At the r2SCAN meta-GGA level, Ba2Pt2Zn (Immm) shows a lightness (L*) of 71, a CIELAB red-green coordinate a* of -2, a b* (CIELAB color) of 1 and a colour coordinate C* (CIELAB) of 2.